Computed values

Q: What does WC give for tetragonal K$_{2}$NaCl$_{3}$ [I4/mmm, tetragonal] (-3% (001) biaxial strain, out-of-plane dimension fixed)?
A: The directionally averaged hole effective mass (harmonic mean) is 1.733 m_e.

Q: What does PBE+D3(BJ) give for orthorhombic InGa$_{2}$Al$_{2}$Sb$_{5}$ [Imm2, orthorhombic] (ε$_{biax}$ = +1% in the (100) plane)?
A: The elastic strain energy is 1.944 meV per atom and the mean in-plane stress (negative in compression) is 1.026 GPa.